Calculations on the (1 0 0) surface plane of AlBa$_3$O (Pm-3m, no. 221) (BaAl termination above Ba$_2$O and, on the other side, Ba$_2$O termination above BaAl) with r2SCAN+rVV10 yield an average surface energy of 0.56 J/m² and a mean tensile surface stress averaged over in-plane directions of 0.7 N/m. Calculations on a substitutional aluminum impurity at the titanium site in TiHf$_2$S$_6$ (C2/m, no. 12) with HSE06 (remark: further charges may be stable) yield a (+1/-1) level relative to the valence band maximum of 0.02 eV and a (+1/-1) level's depth below the conduction band minimum of 1.29 eV.